First-principles data

compound	case	theory	length of the N-O bond being cleaved [angstrom]	Mayer bond order for the N-O bond being cleaved	forming Ir–O bond length [angstrom]	Mayer bond order of the forming Ir-O bond
the transition state of the gas-phase oxygen transfer Ir(C2H4)(acac) + N2O → IrO(C2H4)(acac) + N2	triplet path; acac: acetylacetonate	ωB97X-D3(BJ)	1.63	0.61	2.27	0.47